Simulation summary

Task: estimate the r2SCAN+D3(BJ)-ATM result for rhombohedral In$_5$Ga$_2$P$_5$As$_2$ in R3m, #160 (+1.5% equibiaxial strain in (0001)).
Answer: strain energy 5.002 meV atom⁻¹ and mean in-plane stress σ$_∥$ (positive = tensile) 2.121 GPa

Q: What does PET-OMat-S (machine-learned potential) give for tetragonal ScNi$_2$P$_2$ in I4/mmm, #139?
A: The c$_{44}$ is 72.81 GPa, the isotropic Poisson ratio (VRH) is 0.315, the longitudinal sound speed in the polycrystalline material is 6.578 km s⁻¹, the S-wave velocity of the polycrystalline material is 3.422 km s⁻¹ and the θ$_D$ from elastic constants is 483.8 K.

Q: What does LDA give for rhombohedral GeAs$_2$Te$_4$ in R$\bar{3}$m, #166?
A: The V/N is 26.6 Å³ per atom.

Task: estimate the r2SCAN result for orthorhombic Tl$_2$PdCl$_3$Br in Amm2, #38 (uniaxially strained by +1.6% along [001]).
Answer: first-shell Cl bond distance (max.) 2.333 Å and mean ε$_{trans}$ -0.451 %

Q: What does revTPSS give for tetragonal ordered Sn$_{0.5}$Si$_{0.5}$O$_2$ in P$\bar{4}$2$_1$m, #113?
A: The V/N is 10.1 Å³ per atom.

Task: estimate the LDA result for rhombohedral sodium gallate (NaGaO$_2$) in R$\bar{3}$m, #166.
Answer: computed E$_g$ 3.51 eV

Q: What does r2SCAN give for tetragonal Rh$_4$PtAl$_5$ in P4/mmm, #123?
A: The D$_{calc}$ is 9.145 g cm⁻³, the average nearest-neighbor distance is 2.587 Å, the cell parameter a is 2.952 Å, the c-axis length is 15.45 Å and the ⟨d⟩ from the Rh site to its 14 NNs is 2.756 Å.

Task: estimate the r2SCAN result for tetragonal AlB$_2$P$_2$As in I$\bar{4}$m2, #119 (+1% equibiaxial strain in (001)).
Answer: strain along the (001) plane normal -0.555 %

Q: What does PBEsol give for TaNiAs in P-62m?
A: The electron-phonon resistivity at 300 K is 54.7 μΩ-cm.

Task: estimate the rVV10 result for triclinic BiTeH in P$\bar{1}$, #2.
Answer: V/N 30.0 Å³ per atom

Task: estimate the r2SCAN result for InLi2RbBr4Cl2 in P-1.
Answer: mean nearest-neighbour (NN) distance of bromine for a coordination number of 3 2.745 Å

Q: What does MACE-MPA-0 (machine-learned potential) give for ScPtPdZn in I-4m2?
A: The V/N is 16.1 Å³ per atom.